Simulation summary

Q: What does r²SCAN give for GaAs (P3m1)?
A: The theoretical widest band gap in the vicinity of the Fermi level is 0.932 eV and the theoretical energy gap between occupied and unoccupied states is 0.932 eV.
When GaAs (F-43m) is measured, the band gap is 1.43 eV (bulk).

Q: What does WC give for a wurtzite BP(10-10) slab (11.0 Å thick film)?
A: The VBM depth below vacuum is 4.83 eV.

Q: What does r²SCAN+D3(BJ) give for a film, in (10-10) orientation, of GaN (roughly 11 Å in thickness, outermost Ga sites occupied by In)?
A: The electron affinity (EA) is 4.27 eV.

Task: estimate the GGA-PBEsol result for the point defect V_As^{0} in Al2PAs (R3m) (+1.2% equibiaxial strain in (0001) ∥ cubic {111}, supercell size: 52 atoms).
Answer: average outward relaxation of the first-neighbor shell around the defect -0.272 Å and largest displacement magnitude among host-lattice atoms 0.356 Å